Computed values

When SrMnN2 in P21/c is calculated with r²SCAN, the energy offset ΔE to the next same-spin valence band is 0.00 eV.
We ran r²SCAN on NbO9Te3 in #9 and found that its energy offset ΔE to the next same-spin valence band is 0.88 eV.
When InMg2S6U in #146 is calculated with r²SCAN, the energy offset ΔE to the next same-spin valence band is 0.43 eV and the ΔE to VB top of opposite spin is 0.40 eV.
When Na4Pm3PuS8 in #166 is calculated with r²SCAN, the energy offset ΔE to the next same-spin valence band is 0.06 eV and the ΔE to VB top of opposite spin is 1.42 eV.
We ran r²SCAN+U on NbVF6 in Fm-3m and found that its energy offset ΔE to the next same-spin valence band is 0.48 eV.
When Cl8Na2PuSn in #10 is calculated with r²SCAN+rVV10, the energy offset ΔE to the next same-spin valence band is 0.14 eV.
We ran r²SCAN+rVV10 on Br2CuSe6 in #2 and found that its energy offset ΔE to the next same-spin valence band is 0.00 eV.
When SrMn2Cl6 in P-31m is calculated with r²SCAN+U+rVV10, the energy offset ΔE to the next same-spin valence band is 0.15 eV.